DFT results

Calculations on the NiS2 (100) surface (space group #58) (18.1 Å film) with DFT-HSE06 yield a density of states within about 0.2 eV of the Fermi energy of 0.489 states/eV per atom.

Calculations on the (100) surface of Au2AgIn (space group I-4m2) (8.2 Å film) with DFT-HSE06 (remark: doubtful) yield a density of states within about 0.2 eV of the Fermi energy of 0.314 states/eV per atom.

Calculations on the Y4CuIn (010) surface (space group #11) (13.9 Å film) with DFT-PBEsol yield a density of states within about 0.2 eV of the Fermi energy of 1.180 states/eV per atom.

Calculations on the (100) surface of Ag4Cu3 (space group I4mm) (5.6 Å film) with DFT-r2SCAN (remark: doubtful: the cells may differ in a second way, such as a distortion that only some of them made, so their differences needn't come from the stated change) yield a density of states within about 0.2 eV of the Fermi energy of 0.296 states/eV per atom.

Calculations on CaHg2 (space group P6/mmm) with DFT-HSE06 yield a density of states within about 0.2 eV of the Fermi energy of 0.387 states/eV per atom and a mean Fermi speed of 7.246 10⁵ m/s.

With DFT-r2SCAN, we obtain for a slab model of the (100) surface of V5GaAl2 (about 9 Å thick ({110} on the underlying tetragonal axes), with Zn for the outermost Al) a density of states within about 0.2 eV of the Fermi energy of 0.801 states/eV per atom.

Calculations on Cu3Sn (space group #194) with DFT-r2SCAN yield a density of states within about 0.2 eV of the Fermi energy of 0.249 states/eV per atom.

With r²SCAN+SOC, we obtain for Zr6MoAg (space group C2/m) a density of states within about 0.2 eV of the Fermi energy of 0.999 states/eV per atom.